First-principles data

TaRuN2 (#187) by PET-OMat-S (machine-learned potential) → formation energy -0.1 eV atom⁻¹
TiPtSi2 (#47) by AM05 → formation energy -0.7 eV atom⁻¹